DFT results

scandium tantalate (ScTaO₄) (I4̄m2, no. 119), uniaxial [001] strain of -1.5% | PBEsol (remark: without LO-TO splitting) | highest Γ-point phonon frequency: 683 1/cm
hexagonal Mn₃Sn | HSE06 (remark: without LO-TO splitting) | highest Γ-point phonon frequency: 218 1/cm
Ti3Ge (Pm-3n) | r²SCAN (remark: without LO-TO splitting) | highest Γ-point phonon frequency: 351 1/cm
Nb₂TaMo₃ (P2/m, no. 10) | PBEsol (remark: without LO-TO splitting) | highest Γ-point phonon frequency: 245 1/cm